Simulation summary

[rev-vdW-DF2] Hf2ZrTiPt4S16 in C2/m (remark: doubtful: the cell and its end members may not have kept one structure): mixing energy relative to HfZrPt2S8 and HfTiPt2S8 in the P2/m structure = -0.562 meV atom⁻¹